Computed values

compound & symmetry & system & functional & remark & result & observed \\
\hline
TiCoSi & Pnma & - & DFT (PBEsol) & - & near-Fermi-level density of states (DOS, window half-width ≈ 0.4 eV) 0.759 states/eV per atom & - \\
(10-10)-oriented Ta2TiC3 surface & P-3m1 & thickness t = 8.1 Å & PET-MAD-S 1.6 (machine-learned potential) & - & γ_surf 4.0 J/m^2 & - \\
chalcopyrite CuAlS2 & I-42d & neutral interstitial O atom, 32-atom supercell, elemental reference states & DFT (PBEsol) & doubtful & formation enthalpy -0.8 eV & - \\
Lu3GaO6 & R-3 & - & DFT (PBE) & doubtful: it includes the strain energy of another functional's geometry & formation energy -3.1 eV/atom & - \\
BP & - & (110) film, thickness ≈ 10 Å & LAK & - & valence band maximum below the vacuum level 5.9 eV & - \\
MgZn4S5 & R3m & (11-20) surface, 7.8 Å film & LDA+U & doubtful: it includes the strain energy of another functional's geometry & γ_surf 0.6 J/m^2 & - \\
BeZn3S3Se & P3m1 & (11-20) surface, 7.5 Å film & PBE+D3(BJ) & - & electron affinity χ 3.2 eV & - \\
BiBa3N & P63/mmc & - & HSEsol & - & theoretical widest band gap in the vicinity of the Fermi level 1.369 eV; theoretical energy gap between occupied and unoccupied states 1.369 eV & - \\
Ta2GaAl & Pmmm & - & r2SCAN meta-GGA & - & theoretical E_g 0.0 eV & - \\
(010)-oriented GeSi4C surface & Imm2 & thickness t = 5.5 Å & revPBE & doubtful: it includes the strain energy of another functional's geometry & γ_surf 1.3 J/m^2 & - \\
GeC7 & P-43m & Ge-site Ca, substituted fraction x = 1/8 & DFT (PBEsol) & - & net μ_spin per cell 2 μ_B; maximum site-projected spin moment 0.169 μ_B & - \\
(11-20)-oriented CoAg2Sn2 surface & P-6m2 & thickness t = 8.8 Å & DFT (PBE) & - & near-Fermi-level density of states (DOS, window half-width ≈ 0.2 eV) 0.640 states/eV per atom & - \\
ZnS2 & Pa-3 & - & DFT (PBE) & - & volume 18 Å^3/atom & - \\
ThAu2Al2 & Cmme & Au-site Cu (5-fold site), substituted fraction x = 1/12 & r2SCAN meta-GGA & - & lattice parameter along the a axis 6.194 Å; b 6.204 Å; c-axis lattice parameter 10.37 Å; average distance from the impurity site to the 5 nearest atoms 2.463 Å; ΔV_atom/V_atom -0.942 % & - \\
TiSnSe3S & - & sheet & HSE06 hybrid DFT & doubtful: this k-mesh is coarse for a metal & electron work function 5.9 eV & - \\
Hf2S & P63/mmc & S-site Br, substituted fraction x = 1/8 & MS2 & doubtful: it includes the strain energy of another functional's geometry & substitutional energy 2.7 eV & - \\
(11-20)-oriented FeSe surface & P63/mmc & thickness t = 5.6 Å & DFT (PBEsol) & - & magnetic moment per atom 0.8 μ_B/atom & - \\
Tl6SiGeF14 & Cmmm & - & DFT (PBEsol) & doubtful & directional harmonic mean hole mass ⟨1/m_h*⟩⁻¹ 1.174 mₑ & - \\
Ge5SiN8 & R-3m & Ge-site Al (4-fold site), substituted fraction x = 1/10 & DFT (PBEsol) & doubtful & net μ_spin per cell 0.199 μ_B; maximum site-projected spin moment 0.027 μ_B & - \\
ZrTi3Si8 & Amm2 & neutral Zr-on-Ti antisite (site 1 of 2), 36-atom cell, from the pure elements & DFT (PBEsol) & - & formation enthalpy 0.0 eV & - \\
ZnSiO3 & C2/m & - & MACE-MPA-0 (machine-learned potential) & - & bulk elastic modulus 166 GPa & ZnSiO3 (ilmenite): bulk modulus 216 GPa (K' assumed 4, static compression XRD) \\
GeSi2C2Sn & P3m1 & neutral Sn vacancy, 24-atom cell & DFT (PBE) & - & near-Fermi-level density of states (DOS, window half-width ≈ 0.4 eV) 0.253 states/eV per atom & - \\
GaSb & I-4m2 & (100) surface, 10.9 Å film & DFT (PBE) & - & near-Fermi-level density of states (DOS, window half-width ≈ 0.2 eV) 0.463 states/eV per atom & - \\
SiAl2 & I4/mmm & - & LAK & - & near-Fermi-level density of states (DOS, window half-width ≈ 0.4 eV) 0.337 states/eV per atom & - \\
HfSnO4 & Cmmm & (100) surface, 10.2 Å film & MACE-MPA-0 (machine-learned potential) & - & γ_surf 0.9 J/m^2 & - \\
Li4MoCrO8 & Amm2 & Li-site Zn (site 1 of 3), substituted fraction x = 1/8 & optB88-vdW+U & - & net μ_spin per cell 0.999 μ_B; maximum site-projected spin moment 1.036 μ_B & - \\
InBi & P4/nmm & - & DFT-LDA & - & Fermi-surface average of v_F 6.266 10⁵ m/s & - \\
MgZn3O4 & Cm & neutral Zn vacancy defect (site 1 of 3), in-plane strain: -2.4% biaxial, plane: (11-20), cell size: 32 atoms, μ_i = μ_i(pure element) & DFT (PBEsol) & - & formation enthalpy 5.5 eV & - \\
Cs2PbSnBr5Cl & Amm2 & - & PET-OMAD-S (machine-learned potential) & - & volume 39 Å^3/atom & - \\
(001)-oriented Pt2Pd3 surface & Immm & thickness t = 13.9 Å & DFT (PBE) & - & near-Fermi-level density of states (DOS, window half-width ≈ 0.2 eV) 2.085 states/eV per atom & - \\
(101)-oriented CoNiSi4 surface & P4/mmm & thickness t = 12.3 Å & DFT (PBEsol) & - & γ_surf 1.6 J/m^2 & - \\
Cs2SnPbI6 & Pmn21 & - & r2SCAN meta-GGA & doubtful: it includes the strain energy of another functional's geometry & formation energy -1.3 eV/atom & - \\